Within r2SCAN, Sc2Sr2Ge2O (I4/mmm) is found to have a volume per atom of 22.6 A^3/atom. Within r2SCAN, Mg2SrP2 (P-3m1) is found to have a theoretical band gap of 1.83 eV. Within r²SCAN+U, Au2SrO4 (I41/a) is found to have a theoretical band gap of 1.95 eV. The (103) surface of GdRh4B4 (P42/nmc) was studied in r2SCAN, where its work function φ equals 4.40 eV.